compound, space group, system, functional, result
rhombohedral In₃Te₄, R3̄m, "Pd substituting for In (site 1 of 2), 1/12 substitution", HISS, average DOS within approximately ±0.4 eV of the Fermi level 0.223 states/eV per atom
tetragonal Sr₂Zn₃Al₄Si, P4̄m2, "neutral Si-on-Zn antisite (4-fold site), 30-atom supercell, elemental reference states", PBEsol, defect formation energy 0.01 eV
monoclinic Tl₅Cl₃Br₂ (010), C2/m, 6.6 Å slab, PBEsol, CBM depth below vacuum 2.86 eV
MgZn5S5Se, P3m1, "Bi substituting for Se, 1 in 4", HSE06, theoretical energy separation between the highest filled and lowest empty states 0.000 eV